First-principles data

| Crystal | Symmetry | Theory | Result |
|---|---|---|---|
| Rb2LaDySe4 | P2/m | r2SCAN+rVV10 | formation energy -2.05 eV per atom |
| Ga4Rh5Cr | Pmmm, orthorhombic | r2SCAN | mean Bader basin volume (Cr) 10.7 Å³; mean Bader basin volume (Rh) 16.5 Å³; mean Bader basin volume (Ga) 10.7 Å³ |
| Cu3RhLa2As4 | P-4m2, tetragonal | r2SCAN | permittivity at 633 nm (ε1) 2.8; permittivity at 633 nm (ε2) 17 |
| Sn2PaK3O6 | P-3m1, trigonal | r2SCAN | nearest neighbours (Sn–O) 2.05 Å; nearest neighbours (Pa–O) 2.18 Å; nearest neighbours (K–O) 2.90 Å |
| Pd2Ba3As3 | Cmcm, orthorhombic | r2SCAN+rVV10 | resistivity times mean free path along worst axis 590 ×10⁻¹⁶ Ω m² |
| K2Cd2Te2Se | C2/m | r2SCAN+rVV10 | mean Bader basin volume (K) 23.6 Å³; mean Bader basin volume (Cd) 23.1 Å³; mean Bader basin volume (Te) 52.2 Å³; mean Bader basin volume (Se) 39.8 Å³ |
| PS2 | P21 | r2SCAN+rVV10 shifted to the HSE06 gap | calculated onset above band gap 0.09 eV; onset of direct absorption at 10 per μm 3.05 eV; direct absorption at 589 nm 0.00 per μm; efficiency of an ideal solar cell 0.5 μm thick by direct absorption 12.7 % |
| PtRuCaGe2 | I-4m2, tetragonal | r2SCAN | resistivity times mean free path along worst axis 21.8 ×10⁻¹⁶ Ω m² |